First-principles data

formula  symmetry  system  observed  functional  remark  result
palladium indium fluoride (Pd₂InF₈)  C2/m, #12  +0.5% uniaxial strain along [010]  -  DFT (PBEsol)  -  lowest zone-center optical phonon frequency (negative if imaginary) 56.16 1/cm
lutetium copper germanide (LuCuGe)  P6₃mc, #186  -  -  PET-OMAD-S (machine-learned potential)  -  lowest zone-center optical phonon frequency (negative if imaginary) 94.69 1/cm
ordered AlP₀.₅As₀.₅  Pmc2₁, #26  at 6 GPa  -  DFT (PBEsol)  -  lowest zone-center optical phonon frequency (negative if imaginary) 59.71 1/cm; average lattice thermal conductivity at 300 K 30.24 W/m·K; mean κ_lat of the monoisotopic crystal at T = 300 K 30.24 W/m·K
calcium thallium iodide (CaTl₂I₄)  C2/m, #12  -3.6% uniaxial strain along [010], other dimensions held  -  DFT (PBEsol)  -  lowest zone-center optical phonon frequency (negative if imaginary) 24.12 1/cm; average high-frequency dielectric constant 5.186; polarization-averaged long-wavelength refractive index 2.277
TaMo4  I4/m  +3.6% biaxial strain in the (001) plane, other dimensions held  -  CHGNet 0.3.0 (machine-learned potential)  -  lowest zone-center optical phonon frequency (negative if imaginary) 42.86 1/cm
HfV3C2N2  Pmmm  -  -  PET-MAD-S 1.6 (machine-learned potential)  -  lowest zone-center optical phonon frequency (negative if imaginary) -98.35 1/cm
chalcopyrite AgInTe₂  -  -  thermal conductivity = 1.55 W/(m K) (chalcopyrite), thermal conductivity = 0.015 W/(cm K) (chalcopyrite)  DFT (PBEsol)  -  lowest zone-center optical phonon frequency (negative if imaginary) 30.56 1/cm; average lattice thermal conductivity at 300 K 2.990 W/m·K; lattice thermal conductivity perpendicular to the c axis at 300 K 2.970 W/m·K; mean κ_lat of the monoisotopic crystal at T = 300 K 3.002 W/m·K
lithium lanthanum telluride (LiLaTe₂)  R-3m, #166  -  -  DFT (PBEsol)  -  lowest zone-center optical phonon frequency (negative if imaginary) 90.24 1/cm
ordered ZnS₀.₆Se₀.₄  R-3m, #166  -  -  r2SCAN meta-GGA  -  lowest zone-center optical phonon frequency (negative if imaginary) -86.55 1/cm
MnHfO3  R-3  -  -  DFT (PBEsol)  -  lowest zone-center optical phonon frequency (negative if imaginary) 112.8 1/cm
scandium indium sulfide (ScInS₂)  P6₃/mmc, #194  -3% biaxial strain in the (0001) plane  -  PET-OMAD-S (machine-learned potential)  -  lowest zone-center optical phonon frequency (negative if imaginary) 39.22 1/cm
InGa₆P₄Sb₃  Cm, #8  on the lattice of InGa6As4Sb3  -  DFT (PBEsol)  -  lowest zone-center optical phonon frequency (negative if imaginary) 39.64 1/cm
PbGe₃Si  Imm2, #44  +3% uniaxial strain along [010]  -  PET-MAD-S 1.6 (machine-learned potential)  -  lowest zone-center optical phonon frequency (negative if imaginary) 33.17 1/cm
K₂AgSbO₄  I-4, #82  -  -  r2SCAN meta-GGA  -  lowest zone-center optical phonon frequency (negative if imaginary) -30.94 1/cm
ordered Mg₀.₂₅Hg₀.₅Zn₀.₂₅Te  P-4m2, #115  -  -  HSE06 hybrid DFT  -  lowest zone-center optical phonon frequency (negative if imaginary) 25.44 1/cm
MgMn₂NAs  Cmcm, #63  -  -  r2SCAN meta-GGA  doubtful: a missing or small moment may come from starting with too little spin, or none  lowest zone-center optical phonon frequency (negative if imaginary) 137.8 1/cm